Computed values

compound, space group, system, method, remark, result
ScFeIrRh, F-43m, "(110) surface, 6.5 Å film", BEEF-vdW, -, work function Φ 4.45 eV
CaAg2TeSe4, Imma, "neutral Te-on-Ca antisite, 32-atom cell", r²SCAN+D3(BJ)-ATM, -, DOS within ~0.4 eV of E_F 0.237 states/eV per atom
AlPSiS, P3m1, "sheet, 1 layer", LDA, -, calculated minimum direct band gap 2.331 eV
PtAg2Cu3, Pmmm, "(110) surface, 8.8 Å film", HSE, -, work function Φ 4.69 eV
RbMgBi, P4/nmm, "Te substituting for Bi, 1 in 8", r²SCAN+rVV10, doubtful: it includes the strain energy of another functional's geometry, ΔE_sub -0.14 eV
Ag2SnTe3, Cmc21, "(100) surface, 13.5 Å film", HSE, -, calculated minimum direct band gap 1.123 eV
dicopper telluride (Cu2Te), "C2/m, No. 12", "neutral Te on the Cu site (Te_Cu) (11-fold site), 24-atom supercell, Cu-rich conditions", rVV10, -, formation energy E_f 1.76 eV
Au1 Ba6 Pt2, "P-31m, No. 162", -, GGA-PBEsol, without LO-TO splitting, highest Γ-point phonon frequency 103 cm⁻¹
Mg1 O5 Si1 V1, "Cc, No. 9", "neutral vacant vanadium site (Va_V), calculated in a cell of 32 atoms", MGGAC, -, M_tot per cell 0.988 Bohr magnetons; maximum site-projected spin moment 0.605 Bohr magnetons
CaSn2Te3, P-3m1, "(10-10) surface, 11.6 Å film", HSE, -, calculated minimum direct band gap 1.010 eV
Nb11 Ta1, -, "slab cut parallel to the (001) plane, slab thickness of about 15 Å", rev-vdW-DF2, -, DOS within ~0.2 eV of E_F 1.107 states/eV per atom
As1 Au1 Te1, "C2/m, No. 12", -, HSE, -, calculated VBM–CBM gap 0.00 eV
Ga2 Zn1 Zr1, "P4/mmm, No. 123", -, r²SCAN-L, -, DOS within ~0.4 eV of E_F 0.260 states/eV per atom
(100) Fe2 Ir1 surface, "C2/m, No. 12", 12.5 Å slab, r²SCAN, -, work function Φ 4.39 eV
sodium aurate (NaAuO2), "Cmcm, No. 63", "(100)-oriented surface, 5.4 Å slab", r²SCAN+D4, -, conduction band minimum below the vacuum level 3.89 eV
Hf2 In1 Zn1, "P4/mmm, No. 123", -, GGA-PBEsol, doubtful, mean Fermi speed 3.019 10⁵ m/s
(110) Nb8 Ni1 surface, "I4/mmm, No. 139", 13.5 Å slab, r²SCAN, -, E_surf 2.47 J/m²
cabriite (Pd2CuSn), -, -, optB86b-vdW, -, DOS within ~0.4 eV of E_F 0.464 states/eV per atom
(100) P3 Y2 Zr1 surface, "I4/mmm, No. 139", 7.7 Å slab, HSEsol+SOC, doubtful: it includes the strain energy of another functional's geometry, E_surf 1.63 J/m²
Bi1 Br6 Cs1 Li2, "R-3, No. 148", "Pd substituting for Li (Pd_Li), sublattice concentration 1/6", r²SCAN, -, ΔE_sub 3.61 eV
(11-20) Mg1 Pt2 Si2 Y1 surface, "P-3m1, No. 164", 6.3 Å slab, HSE, -, calculated VBM–CBM gap 0.00 eV
Ge2 Ni2 Sm1, "I4/mmm, No. 139", -, HSE12, -, net magnetization 1.14 μ_B/atom
YInV2O8, I-4m2, "(100) surface, 10.5 Å film", r²SCAN+D3(BJ)-ATM, -, E_surf 0.72 J/m²
As1 B2 Nb5, "Fmmm, No. 69", "neutral B on the As site (B_As), calculated in a cell of 32 atoms", r²SCAN-L, -, DOS within ~0.4 eV of E_F 0.339 states/eV per atom
(100) Ag3 Mn1 Se4 surface, "I-42m, No. 121", 5.8 Å slab, r²SCAN, -, DOS within ~0.2 eV of E_F 0.363 states/eV per atom; spin polarisation of the electronic states near the Fermi level 91.16 %; maximum site-projected spin moment 3.159 Bohr magnetons
C2 Hf3 Mo1 Si2, "P3m1, No. 156", "neutral Mo on the Hf site (Mo_Hf) (site 3 of 3), calculated in a cell of 32 atoms", r²SCAN, -, DOS within ~0.4 eV of E_F 0.333 states/eV per atom
K1 Na2 O4 V1, "I-42m, No. 121", -, GW (G0W0 from PBEsol), -, calculated VBM–CBM gap 6.99 eV
As1 La1 O1 Rh1, "P4/nmm, No. 129", "neutral vacant Rh site (Va_Rh), 32-atom supercell, referenced to the pure elements", optB88-vdW, doubtful: it includes the strain energy of another functional's geometry, formation energy E_f 0.96 eV
In1 Nb3, "P4/mmm, No. 123", "Ga substituting for In (Ga_In), sublattice concentration 1/8", r²SCAN+SOC, -, DOS within ~0.4 eV of E_F 0.619 states/eV per atom
dititanium carbide (Ti2C), "P-3m1, No. 164", -, r²SCAN+rVV10, -, volume per atom 13.2 Å³/atom
defect chalcopyrite HgAl2S4, -, "neutral Hg on the S site (Hg_S), calculated in a cell of 35 atoms", HSE12s, -, calculated width of the largest electronic gap close to E_F 1.813 eV; calculated energy separation between the highest filled and lowest empty states 0.727 eV; M_tot per cell 2 Bohr magnetons; maximum site-projected spin moment 0.193 Bohr magnetons
Be2 Ca1 N2, "I4/mcm, No. 140", -, HSE, -, calculated width of the largest electronic gap close to E_F 3.691 eV; calculated energy separation between the highest filled and lowest empty states 3.691 eV